{"formula": "monoclinic Zn2PCl2", "sg": "No. 12", "xc": "r2SCAN", "remark": "without LO-TO splitting", "highest zone-center phonon frequency [cm⁻¹]": 439}
{"formula": "tetragonal MgZr2Rh", "sg": "No. 99", "case": "+1.5% axial strain in the [110] direction", "xc": "r2SCAN", "remark": "without LO-TO splitting", "highest zone-center phonon frequency [cm⁻¹]": 284}
{"formula": "TaCrN", "sg": "P4/nmm", "case": "on the lattice of ZrCrN", "xc": "PET-OMat-S (machine-learned potential)", "remark": "without LO-TO splitting", "highest zone-center phonon frequency [cm⁻¹]": 547}
{"formula": "orthorhombic Hf2Nb2C3N", "sg": "No. 47", "xc": "PET-OMAD-S (machine-learned potential)", "remark": "without LO-TO splitting", "highest zone-center phonon frequency [cm⁻¹]": 683}
{"formula": "tetragonal AgCuIn2Se4", "sg": "No. 121", "xc": "PBEsol", "remark": "without LO-TO splitting", "highest zone-center phonon frequency [cm⁻¹]": 209}
{"formula": "cubic HfRhPdSn", "sg": "No. 216", "xc": "r2SCAN", "remark": "without LO-TO splitting", "highest zone-center phonon frequency [cm⁻¹]": 154}
{"formula": "trigonal CdBeZn2S4", "sg": "No. 156", "xc": "r2SCAN", "remark": "without LO-TO splitting", "highest zone-center phonon frequency [cm⁻¹]": 590}
{"formula": "monoclinic Na2Sc2S3Te", "sg": "No. 5", "case": "same cell size and shape as Na2Al2S3Te", "xc": "PBEsol", "remark": "without LO-TO splitting", "highest zone-center phonon frequency [cm⁻¹]": 392}
{"formula": "monoclinic SnVS4", "sg": "No. 10", "xc": "rVV10", "remark": "without LO-TO splitting", "highest zone-center phonon frequency [cm⁻¹]": 311}
{"formula": "rhombohedral MgTiN2", "sg": "No. 166", "xc": "PBEsol", "remark": "without LO-TO splitting", "highest zone-center phonon frequency [cm⁻¹]": 680}
{"formula": "orthorhombic Y2Rh4AlGa3", "sg": "No. 38", "xc": "MACE-MPA-0 (machine-learned potential)", "remark": "without LO-TO splitting", "highest zone-center phonon frequency [cm⁻¹]": 335}
{"formula": "YNiB2", "sg": "Amm2", "case": "on the lattice of YNiC2", "xc": "r2SCAN", "remark": "without LO-TO splitting", "highest zone-center phonon frequency [cm⁻¹]": 1147}
{"formula": "tetragonal ZrNbN2", "sg": "No. 123", "xc": "SevenNet-0 (machine-learned potential)", "remark": "without LO-TO splitting", "highest zone-center phonon frequency [cm⁻¹]": 367}
{"formula": "GaAlO3", "sg": "R3c", "xc": "PET-OMAD-S (machine-learned potential)", "remark": "without LO-TO splitting", "highest zone-center phonon frequency [cm⁻¹]": 691}
{"formula": "cubic NiCu", "sg": "No. 221", "xc": "PET-OMat-S (machine-learned potential)", "remark": "without LO-TO splitting", "highest zone-center phonon frequency [cm⁻¹]": 264}
{"formula": "cubic Sr2AlNbO6", "sg": "No. 225", "case": "+0.8% axial strain in the [110] direction", "xc": "r2SCAN+D3(BJ)-ATM", "remark": "without LO-TO splitting", "highest zone-center phonon frequency [cm⁻¹]": 851}